According to r2SCAN+D3(BJ), the (1 1 0) surface plane of PdCu$_{4}$Zn$_{5}$ (space group P4/mmm, #123) (8.3 Å thick) (remark: doubtful) has a near-Fermi-level density of states (DOS, window half-width ≈ 0.2 eV) of 0.408 states/eV per atom.